Compound	Space group	Method	Atomic volume [Å^3/atom]
monoclinic InGa5Te3Se3	Cm, #8	PET-OMAD-S+D3(BJ) (machine-learned potential)	25.9